First-principles data

- Ta₂O₅ in non-crystalline form, reaction Ta-O + HF → Ta-F + H-O of one molecule with one Ta-O bond, at one 1.89 Å bond picked for a low product, with the attacked Ta bonded to 6 O, and the leaving O to 2 Ta at an angle of 151° to the bond: PBE0-D3(BJ) on r²SCAN+rVV10 geometries (remark: a learned potential made the glass; the molecule splits at another bond first; the attacked bond doesn't fully break) computed HOMO–LUMO gap of the product cell at Γ 5.47 eV
- the gas-phase reaction Sc(OMe)3 → Sc(OMe)2 + OMe: a collision-limit estimate on CCSD(T)//PBE0-D3(BJ) (remark: not checked against measurements) upper-limit estimate of log10(k∞ / s⁻¹) at T = 200 °C -35.9, upper-limit estimate of log10(k∞ / s⁻¹) at T = 300 °C -26.5, upper-limit estimate of log10(k∞ / s⁻¹) at T = 400 °C -19.8
- gas-phase dissociative ionization e⁻ + CoCl2(tmeda) → CoCl(tmeda) + Cl⁺ + 2 e⁻, tmeda: tetramethylethylenediamine: B2GP-PLYP-D3(BJ)//ωB97X-D3(BJ) (remark: not checked against measurements) thermochemical threshold at 0 K 16.88 eV
- m-HfO₂, Li_Hf center, charge -2, spin 1/2, about C1 symmetry, nucleus: Hf with 7 O at 2.04 to 2.26 Å, 4.76 Å from the atom with the most spin: HSE06 hybrid DFT (remark: this charge is never the stable one) integrated spin magnetization in the atom's Voronoi volume 0.001 electrons, d-projected spin magnetization within the atom's PAW sphere 0.001 electrons
- Ni3Sn in P63/mmc, r2SCAN structure: r²SCAN + spin-orbit coupling ⟨vF⟩ 4.17 ×10⁵ m/s
- alpha-Al₂O₃, V_Al center, charge -2, spin 1/2, about C1 symmetry, nucleus: Al with 6 O at 1.84 to 1.99 Å, 1.99 Å from the atom with the most spin: PBEsol on HSE06 geometries (remark: the isotropic part lacks core polarization) a_iso(²⁷Al) -11.5 MHz, axial part b of the aluminum-27 hyperfine interaction (A∥ = A_iso + 2b) 0.47 MHz
- wurtzite AlN in P6₃mc, O_N–Zr_Al complex, charge 0, Cs symmetry, atom: the defect's O, with 3 Al and 1 Zr as neighbours: RPBE at r²SCAN's lattice (remark: the ground state's spin is unsure) Einstein frequency along the stiffest axis (all other atoms fixed) 600 cm^-1
- gaseous SiF4(NMe3), name: tetrafluoro(trimethylamine)silicon: binary-encounter-Bethe (BEB) theory on Hartree-Fock orbitals with an ωB97M-V threshold (remark: not checked against measurements) electron-impact ionisation rate coefficient for Maxwellian electrons at kT = 2 eV 7.1e-17 m³/s, electron-impact ionisation rate coefficient for Maxwellian electrons at kT = 3 eV 9.1e-16 m³/s, electron-impact ionisation rate coefficient for Maxwellian electrons at kT = 5 eV 9.1e-15 m³/s, electron-impact ionisation rate coefficient for Maxwellian electrons at kT = 10 eV 6.9e-14 m³/s